First-principles data

Within r²SCAN, P2 Pr1 Ru2 (#139) is found to have an Im ε$_{inter}$ at ħω = 3 eV of 12 and an Im ε$_{inter}$ at ħω = 5 eV of 10.
Bi1 Ga3 Pt4 Sr2 (#115) was studied in r²SCAN, where its Im ε$_{inter}$ at ħω = 0.5 eV equals 88, its Im ε$_{inter}$ at ħω = 0.75 eV equals 54, its Im ε$_{inter}$ at ħω = 1 eV equals 37, its Im ε$_{inter}$ at ħω = 1.25 eV equals 28, its Im ε$_{inter}$ at ħω = 1.5 eV equals 25 and its Im ε$_{inter}$ at ħω = 2 eV equals 16.
Au3 Ba2 Sn6 (#189) was studied in r²SCAN, where its Im ε$_{inter}$ at ħω = 3 eV equals 17 and its Im ε$_{inter}$ at ħω = 5 eV equals 4.6.
Within r²SCAN, Ir1 Mg4 Rh1 Sn2 (#187) is found to have an Im ε$_{inter}$ at ħω = 3 eV of 7.8 and an Im ε$_{inter}$ at ħω = 5 eV of 7.7.
Mo4 Nb5 Pd1 (#123) was studied in r²SCAN, where its Im ε$_{inter}$ at ħω = 0.5 eV equals 119, its Im ε$_{inter}$ at ħω = 0.75 eV equals 79, its Im ε$_{inter}$ at ħω = 1 eV equals 56, its Im ε$_{inter}$ at ħω = 1.25 eV equals 49, its Im ε$_{inter}$ at ħω = 1.5 eV equals 43 and its Im ε$_{inter}$ at ħω = 2 eV equals 27.
Within r²SCAN, In3 Sc4 Si1 (#25) is found to have an Im ε$_{inter}$ at ħω = 0.5 eV of 54, an Im ε$_{inter}$ at ħω = 0.75 eV of 24, an Im ε$_{inter}$ at ħω = 1 eV of 20, an Im ε$_{inter}$ at ħω = 1.25 eV of 19, an Im ε$_{inter}$ at ħω = 1.5 eV of 16 and an Im ε$_{inter}$ at ħω = 2 eV of 15.
Within r²SCAN, As2 In1 Sc6 Te3 (#12) is found to have an Im ε$_{inter}$ at ħω = 0.5 eV of 25, an Im ε$_{inter}$ at ħω = 0.75 eV of 18, an Im ε$_{inter}$ at ħω = 1 eV of 16, an Im ε$_{inter}$ at ħω = 1.25 eV of 16, an Im ε$_{inter}$ at ħω = 1.5 eV of 13 and an Im ε$_{inter}$ at ħω = 2 eV of 9.1.
Al1 Cu11 La1 (#12) was studied in r²SCAN, where its Im ε$_{inter}$ at ħω = 0.5 eV equals 113, its Im ε$_{inter}$ at ħω = 0.75 eV equals 86, its Im ε$_{inter}$ at ħω = 1 eV equals 53, its Im ε$_{inter}$ at ħω = 1.25 eV equals 40, its Im ε$_{inter}$ at ħω = 1.5 eV equals 26 and its Im ε$_{inter}$ at ħω = 2 eV equals 14.